According to HISS, Mg replacing Sr in Sr2PdAg [P4/mmm, tetragonal] (substitution level 1/16) has a density of states within about 0.4 eV of the Fermi level of 0.375 states/eV per atom.

According to r²SCAN, Zr3Ga3Al [C2/m, monoclinic] has a density of states within about 0.4 eV of the Fermi level of 0.462 states/eV per atom.